First-principles data

- indium(I) tetrafluoroborate (InBF4) [Pnma, No. 62]: r2SCAN ρ 3.62 g/cm3, formation energy ΔE_cp relative to the most competing phases -104 meV/atom, crystal binding energy relative to isolated atoms 4.74 eV per atom
- Rb2CuMnCl6 [I4/mmm, No. 139]: PBE largest atomic magnetic moment 3.66 Bohr magnetons, μ_0M 0.18 T, energy of the lowest non-ferromagnetic order relative to the ferromagnetic state 14.8 meV per magnetic atom
- U3TiGe5 [P63/mcm]: r2SCAN ρ 10.23 g/cm3, formation energy ΔE_cp relative to the most competing phases -68 meV/atom, crystal binding energy relative to isolated atoms 5.04 eV per atom, total DOS at the Fermi energy 0.88 per eV per atom
- antimony(III) fluoride (SbF3) [Pm-3m, No. 221]: r²SCAN+rVV10 magnetic moment per atom 0.00 Bohr magnetons per atom
- Li2MnCrO4 [C2/c, No. 15]: r²SCAN+U largest atomic magnetic moment 3.32 Bohr magnetons, μ_0M 0.00 T, energy of the lowest non-ferromagnetic order relative to the ferromagnetic state -48 meV per magnetic atom
- Pa2Rh2Sn [P4/mbm, No. 127]: r2SCAN magnetic moment per atom 0.00 Bohr magnetons per atom
- CrFe2GaGe2 [Cmmm, No. 65]: r2SCAN magnetic moment per atom 0.00 Bohr magnetons per atom
- Cs2VAsO5 [Pma2, No. 28]: HSE06 calculated min. direct gap 2.96 eV
- Cr5As3 [Pnma, No. 62]: r²SCAN+rVV10 B_0 90 GPa
- NbFe2P2 [Pnma, No. 62]: r2SCAN calculated energy gap 0.00 eV
- RaAl2Te4 [P4/nbm, No. 125]: r²SCAN+rVV10 ρ 5.14 g/cm3, formation energy ΔE_cp relative to the most competing phases -60 meV/atom, crystal binding energy relative to isolated atoms 3.78 eV per atom
- NaLiSiS3 [Pna21, No. 33]: r2SCAN ε_∞ (r2SCAN) 3.87